First-principles data

[HSE06] Si on Ga's site near the interface of Al2O3 on GaN(0001), 6.1 Å into the GaN from interface 1, the Ga face, (0001), of GaN against Al2O3 (remark: one site in one model; shallow levels aren't counted): charge state stable throughout the band gap of GaN = 1 e
[r2SCAN] N dangling bond backed by two Si and one Ga, with the N replaced by S, near the Si3N4/polar GaN interfaces, 1.3 Å into the amorphous Si3N4 from interface 1, the Ga face, (0001), of GaN against Si3N4 (remark: one site in one model; shallow levels aren't counted): charge state stable throughout the band gap of GaN = 0.00 e